Calculated properties

At the DFT (PBEsol) level, a gold adatom on rhodium (110) shows a distance to the nearest Rh atom (at the easiest hop's saddle) of 2.56 Å, a height above the clean surface's outermost atom (at the easiest hop's saddle) of 1.64 Å, a Bader charge (at the easiest hop's saddle) of -0.21 e and a magnitude of its Hirshfeld spin moment (at the easiest hop's saddle) of 0.00 μB.